Simulation summary

ordered Mg<sub>0.2</sub>Zn<sub>0.8</sub>O (Imm2, #44), ε_[010] = +2.4%, uniaxial by PET-MAD-S 1.6 (machine-learned potential) → cell volume per atom 12 Å³/atom
ZnRbCO<sub>3</sub>F (P-6m2, #187) by LDA → calculated smallest direct gap 1.089 eV
Mo<sub>3</sub>NbSe<sub>8</sub> (Pmm2, #25), ε<sub>biax</sub> = -2.25% in the (001) plane by LDA → calculated energy gap 0.0 eV
YMg<sub>2</sub>CSb (P4/mmm, #123) by r2SCAN → density of states within about 0.2 eV of the Fermi energy 0.095 states/eV per atom
h-magnesium monoxide (P6<sub>3</sub>/mmc, #194) by PW91 → energy relative to the rock-salt phase 69.04 meV per atom
NbZrF<sub>6</sub> (Fm-3m, #225), ε<sub>biax</sub> = +1% in the (111) plane by LDA → calculated energy gap 0.0 eV
ruthenium tetraoxide (C2/c, #15), ε<sub>biax</sub> = -0.75% in the (100) plane by r2SCAN+D3(BJ) → cell volume per atom 14 Å³/atom
Al<sub>2</sub>RhRu<sub>3</sub>Ti<sub>2</sub> (P4/mmm, #123), ε<sub>biax</sub> = +1% in the (001) plane by PBE → density of states within about 0.2 eV of the Fermi energy 0.365 states/eV per atom, E<sub>strain</sub> 3.123 meV per atom, average in-plane stress (σ<sub>xx</sub> + σ<sub>yy</sub>)/2 (tensile > 0) 4.045 GPa
GaIn<sub>3</sub>Sb<sub>2</sub>As<sub>2</sub> (P3m1, #156) by r2SCAN (remark: doubtful: it includes the strain energy of another functional's geometry) → E<sub>f</sub> -0.2 eV/atom
GaScO<sub>3</sub> (R32, #155) by PBEsol → cell volume per atom 11 Å³/atom
ordered Zr<sub>0.4</sub>Ti<sub>0.6</sub>N (C2/m, #12) by PBE → density of states within about 0.2 eV of the Fermi energy 0.421 states/eV per atom
PbZnO<sub>2</sub> (P4mm, #99) by rev-vdW-DF2 → E<sub>f</sub> -1.2 eV/atom